Calculations on CGeSi in Imm2 (biaxially strained by -2% in the (001) plane) with PBEsol yield a cell parameter a of 3.301 Å, a length of lattice vector b of 3.351 Å, a cell parameter along the c axis of 15.01 Å, a crystallographic density Dx of 4.510 g cm⁻³, a mean nearest-neighbour (NN) spacing of 2.023 Å and a shortest C–X distance (X in the first shell) of 1.943 Å.
Calculations on AuPt in P4/mmm with PBE yield a cell parameter a of 2.841 Å, a cell parameter along the c axis of 4.140 Å, a crystallographic density Dx of 19.48 g cm⁻³ and a mean nearest-neighbour (NN) spacing of 2.841 Å.
Calculations on GeSeSnTe in Pmn2₁ with rev-vdW-DF2 yield a cell parameter a of 4.155 Å, a length of lattice vector b of 11.39 Å, a cell parameter along the c axis of 4.710 Å, a crystallographic density Dx of 5.930 g cm⁻³ and a mean nearest-neighbour (NN) spacing of 2.776 Å.
Calculations on F₄LiSc in R3̄m (under 5 GPa pressure) with PBE yield a cell parameter a of 3.666 Å, a cell parameter along the c axis of 16.55 Å, a crystallographic density Dx of 3.309 g cm⁻³, a mean nearest-neighbour (NN) spacing of 2.085 Å, a shortest Sc–X distance (X in the first shell) of 1.975 Å and a distance from Sc to its farthest first-shell neighbor of 2.183 Å.
With PBE, we obtain for CuCo4InS8 in F-43m (at 4 GPa) a cell parameter a of 9.605 Å, a crystallographic density Dx of 5.026 g cm⁻³, a mean nearest-neighbour (NN) spacing of 2.266 Å and a mean Cu-site bond distance (CN = 4) of 2.315 Å.
Calculations on CuO₃Ta in R3̄c (under 4 GPa pressure) with PBEsol yield a cell parameter a of 5.138 Å, a cell parameter along the c axis of 14.09 Å, a crystallographic density Dx of 9.045 g cm⁻³, a mean nearest-neighbour (NN) spacing of 1.962 Å and a mean Cu-site bond distance (CN = 3) of 1.955 Å.
With PBE, we obtain for Fe3Co3Ni4 in P4mm (-1% uniaxial strain along [001]) a cell parameter a of 2.504 Å, a cell parameter along the c axis of 17.71 Å, a crystallographic density Dx of 8.662 g cm⁻³, a mean nearest-neighbour (NN) spacing of 2.485 Å, a shortest Fe–X distance (X in the first shell) of 2.504 Å and a distance from Fe to its farthest first-shell neighbor of 2.533 Å.
Calculations on Tb3Co2Si3 in Cmcm with PBE yield a cell parameter a of 4.096 Å, a length of lattice vector b of 10.51 Å and a cell parameter along the c axis of 13.65 Å.